Calculated properties

indium uranium plutonium telluride In3UPu2Te6 [#12]
functional: r2SCAN+rVV10
enthalpy of formation: -0.88 eV per atom

CsGdZnTeSe2 [#63]
functional: r2SCAN+rVV10
5p orbital population per Cs atom (occupied states): 6.0
centre of gravity of the occupied Cs 5p states with respect to the top of the valence band: -8.23 eV
5d orbital population per Gd atom (occupied states): 1.9
4f orbital population per Gd atom (occupied states): 7.1
centre of gravity of the occupied Gd 4f states with respect to the top of the valence band: -4.69 eV
3d orbital population per Zn atom (occupied states): 10

La4Bi2SeS [#74]
functional: r2SCAN+rVV10
occupied Bi 6p band center relative to the Fermi level: -2.20 eV
4p orbital population per Se atom (occupied states): 4.5
occupied Se 4p band center relative to the Fermi level: -4.38 eV
3p orbital population per S atom (occupied states): 4.6
occupied S 3p band center relative to the Fermi level: -4.52 eV

cesium silver oxide Cs3Ag2O4 [#63]
functional: r2SCAN shifted to the HSE06 gap
RI at 589 nm (along a): 2.26
refractive index at 589 nm for light polarized along b: 1.94
refractive index at 589 nm for light polarized along c: 3.84